intermetallic MnFeNi6 (P4/mmm), +2.4% biaxial strain in the (110) plane
functional: DFT (PBEsol)
cell volume per atom: 11.1 Å3/atom

intermetallic Mn3Pt (P6_3/mmc), +3% uniaxial strain along [1-100]
functional: r2SCAN meta-GGA
density of states at the Fermi level: 0.452 states/eV per atom

NbTi3O8 (Pmm2), +2.25% shear strain between [010] and [100]
functional: DFT (PBEsol)
remark: doubtful
near-Fermi-level density of states (DOS, window half-width ≈ 0.4 eV): 0.320 states/eV per atom

GaIn3N2As2 (Pmm2)
functional: PET-MAD-S 1.6 (machine-learned potential)
cell volume per atom: 20.0 Å3/atom

zirconium ditelluride (ZrTe2), sheet, +3% biaxial strain in its plane
functional: DFT (PBEsol)
strain energy per atom: 10.79 meV/atom
mean in-plane stress (σxx + σyy)/2 (negative in compression): 1.427 N/m

β-germanium nitride (P6_3/m), started as P63/m
functional: PET-OMAD-S (machine-learned potential)
total energy with respect to the I-43d structure: -46.83 meV/atom

intermetallic Pd3Cu (Pmmm)
functional: DFT (PBEsol)
near-Fermi-level density of states (DOS, window half-width ≈ 0.2 eV): 1.369 states/eV per atom
average vF: 2.402 10⁵ m/s
G_Hill: 55.62 GPa
modulus of elasticity (Hill average): 152.5 GPa
Hill-averaged Poisson ratio: 0.371
aggregate compressional wave velocity VP: 4.860 km s⁻¹

ordered TiSi0.5Ge1.5 (C2), -0.5% uniaxial strain along [001]
functional: DFT (PBE)
cell volume per atom: 15.6 Å3/atom